Simulation summary

Calculations on the (0001) surface of WSeS (space group P-3m1) with r²SCAN+D4 yield a surface energy per unit area of 0.17 J/m². Calculations on Sn5O6 (space group P2/c) with r²SCAN+rVV10 yield a net magnetic moment μ of 0.00 μB/atom. Calculations on BaIr2P2 (space group C2/c) with r2SCAN meta-GGA yield a shear modulus G of 55 GPa and a modulus of elasticity in tension of 146 GPa. With r²SCAN+rVV10, we obtain for AuGaTe2 (space group P-4m2) a B_0 of 54 GPa. Calculations on kyanite-type Al2GeO5 with r2SCAN meta-GGA yield a mass per unit volume of 4.43 g/cm³, an energy above the convex hull of competing phases of -7 meV atom⁻¹ and a crystal binding energy relative to isolated atoms of 5.90 eV/atom. Calculations on neutral V_O in Ac2Sn2O7 (space group Fd-3m) (under oxygen-rich conditions) with r2SCAN meta-GGA yield an energy of formation of 4.85 eV. With r²SCAN+U+rVV10, we obtain for Tl2TiF6(0001) surface (space group P-3m1) an ionization energy of 7.54 eV. With r2SCAN meta-GGA, we obtain for Ti3NbO6(01-12) surface (space group R3) a surface energy per unit area of 1.29 J/m². With DFT (PBEsol), we obtain for Nb2WRe5N12 (space group Amm2) a shear modulus G of 134 GPa and a modulus of elasticity in tension of 340 GPa. With r2SCAN meta-GGA, we obtain for Ce2Pt6Ga (space group C2/m) a volume per atom of 18.7 Å3/atom. Calculations on Pd8InB (space group P3m1) with r2SCAN meta-GGA yield a ΔH_f of -0.31 eV/atom. With r2SCAN meta-GGA, we obtain for Mg3Se2S (space group P6_3/mmc) a mass per unit volume of 3.71 g/cm³, an energy above the convex hull of competing phases of 38 meV atom⁻¹ and a crystal binding energy relative to isolated atoms of 3.69 eV/atom. Calculations on LiBaGa3N4 (space group P4_2/m) with r²SCAN+U ΔSCF, scaled to measurement yield a predicted lowest Ce³⁺ 4f → 5d excitation energy of 2.20 eV. Calculations on Cu15Sn16I (space group R-3m) with r²SCAN+rVV10 yield a net magnetic moment μ of 0.00 μB/atom. Calculations on Ba14Ag13ZnSiSb13 (space group P-6) with HSEsol yield a ΔH_f of -0.88 eV/atom. Calculations on Be2GeSiAs4 (space group Pc) with HSE06 with spin-orbit coupling yield a minimum direct gap minus fundamental gap from HSE06 with spin-orbit coupling of 0.11 eV and a spin–orbit lowering of the HSE06 gap E_g of 0.10 eV.